DFT results

## GeSi3Sn2 (space group P3m1, No. 156), -1% (0001) biaxial strain
vdW-DF-cx results
N(E) within ~0.4 eV of E_F: 0.168 states/eV per atom

## paramontroseite O2V, uniaxial strain ε = +2% along [001]
vdW-DF-C09 results
N(E) within ~0.4 eV of E_F: 0.515 states/eV per atom
spin polarization P close to the Fermi level: 89.40 %
largest on-site spin moment: 1.004 μB

## Cu4In3Ni4Pd (space group P3m1, No. 156)
LDA results
N(E) within ~0.4 eV of E_F: 0.540 states/eV per atom

## AlAsIn5N5 (space group P-6m2, No. 187)
HLE17 results
N(E) within ~0.4 eV of E_F: 0.154 states/eV per atom

## Mo3S6Te2Zr (space group P3m1, No. 156)
HSE12s results
N(E) within ~0.4 eV of E_F: 0.148 states/eV per atom

## CN4OZr6 (space group C2, No. 5), +3% (001) biaxial strain
r2SCAN+SOC results
N(E) within ~0.4 eV of E_F: 0.301 states/eV per atom

## La2SbSe (space group Fd-3m, No. 227), -1.2% (001) biaxial strain
PBEsol results
N(E) within ~0.4 eV of E_F: 0.437 states/eV per atom
ΔE vs. the undeformed cell: 5.139 meV/atom
average in-plane stress (σ_xx + σ_yy)/2 (tensile > 0): -2.316 GPa

## GeSiY (space group P6/mmm, No. 191)
MS-PBEl results
N(E) within ~0.4 eV of E_F: 0.509 states/eV per atom

## NpSn3 (space group P4/mmm, No. 123), +0.5% (100) biaxial strain
MGGAC results
N(E) within ~0.4 eV of E_F: 0.489 states/eV per atom
largest on-site spin moment: 3.805 μB
expt.: unstrained NpSn3 (AuCu3 type, Pm-3m): ordered moment = 0.29 μB (for Np, from Mössbauer effect, not neutrons)

## Nb2W2CN2 (space group P1)
optB88-vdW results
N(E) within ~0.4 eV of E_F: 0.348 states/eV per atom

## Al4C5Zr2 (space group R-3m, No. 166), uniaxial strain ε = +1% along [1-100]
PBEsol results
N(E) within ~0.4 eV of E_F: 0.175 states/eV per atom
ΔE vs. the undeformed cell: 1.187 meV/atom
uniaxial stress σ (positive in tension): 3.258 GPa

## HfPd4Ti (space group P4_2/mmc, No. 131)
r²SCAN results
N(E) within ~0.4 eV of E_F: 0.558 states/eV per atom
ΔE vs. Cmmm order: -5.862 meV/atom

## InSb2Se4 (space group C2/m, No. 12), ordered, space group C2/m, 40% unlike pairs
optB88-vdW results
N(E) within ~0.4 eV of E_F: 0.365 states/eV per atom

## FePt4PdSb (space group P4/mmm)
N12 results
N(E) within ~0.4 eV of E_F: 0.655 states/eV per atom
largest on-site spin moment: 3.130 μB

## B4FeNi7 (space group Cmm2, No. 35), under +3% shear between [001] and [010]
PBEsol+SOC results
N(E) within ~0.4 eV of E_F: 0.707 states/eV per atom
largest on-site spin moment: 1.643 μB
largest absolute orbital contribution to an atom's magnetic moment: 0.023 μB

## FeGaMnNb (space group P-43m, No. 215), in the VMnFeGa lattice
r²SCAN results
remark: doubtful: the cells may be in different spin or electronic states, so their differences needn't come from the stated change
N(E) within ~0.4 eV of E_F: 0.678 states/eV per atom
spin polarization P close to the Fermi level: -18.97 %
largest on-site spin moment: 2.736 μB

## Ti2Ru2CoCuAl2 (space group P-4m2), P-4m2 order with 33% unlike pairs
PBEsol results
N(E) within ~0.4 eV of E_F: 0.395 states/eV per atom

## MnAl6 (space group Cmcm), -2.25% uniaxial strain along [001]
r2SCAN+rVV10 results
N(E) within ~0.4 eV of E_F: 0.317 states/eV per atom
ΔE vs. the undeformed cell: 3.523 meV/atom
uniaxial stress σ (positive in tension): -3.526 GPa

## L12-ordered CoPt3, uudd state
LDA results
N(E) within ~0.4 eV of E_F: 1.540 states/eV per atom
largest on-site spin moment: 1.796 μB
E − E(parallel-spin start): 63.32 meV per Co atom
expt.: CoPt3 (L1_2 ordered, Pm-3m): ordered moment = 1.64 μB (for Co, bulk, chemically ordered, polarized neutron scattering)

## NNi2 (space group Pbcn, No. 60)
r²SCAN results
N(E) within ~0.4 eV of E_F: 0.855 states/eV per atom

## Fe2NiPdTe8 (space group C2/m), on the lattice of Fe2PdPtTe8
r²SCAN results
N(E) within ~0.4 eV of E_F: 0.521 states/eV per atom
spin polarization P close to the Fermi level: -26.11 %
largest on-site spin moment: 1.493 μB

## IrLa4O7 (space group C2/m, No. 12), pressurized to 4 GPa
PBEsol results
N(E) within ~0.4 eV of E_F: 0.226 states/eV per atom

## SrFeCr2O8 (space group P-3m1), -2% uniaxial strain along [11-20]
PBEsol results
N(E) within ~0.4 eV of E_F: 0.256 states/eV per atom
spin polarization P close to the Fermi level: -97.77 %
largest on-site spin moment: 3.410 μB
ΔE vs. the undeformed cell: 1.403 meV/atom
uniaxial stress σ (positive in tension): -1.648 GPa

## S7SeTiW3 (space group P3m1, No. 156)
GFN1-xTB (tight binding) results
remark: doubtful: it relaxed to a cell whose proportions differ from the given one's by over 8%
N(E) within ~0.4 eV of E_F: 0.335 states/eV per atom